First-principles data

DFT (PBE) predicts that IrCo2Al [P4/mmm] has a net spin moment of 0.66 μ_B/atom.